F1 H4 Na5 (space group C2/m) by r²SCANh → calculated energy band gap 5.1 eV
CdZn5S4Te2 (space group Cm) by DFT (PBEsol) (remark: without LO-TO splitting) → top zone-centre optical mode 312 cm⁻¹
Ge2 Si5 Sn1 (space group P3m1) by DFT (LDA) → volume 21 Å³ per atom
Ca1 Cd1 Cu4 O6 (space group Pmm2), (100) biaxial strain, ε_∥ = +3%, ε_⊥ = 0 by DFT (PBEsol) (remark: without LO-TO splitting) → top zone-centre optical mode 594 cm⁻¹